First-principles data

* ScTa(PO4)2(SO4) in Cc: hybrid DFT (HSE06) calculated band gap 4.9 eV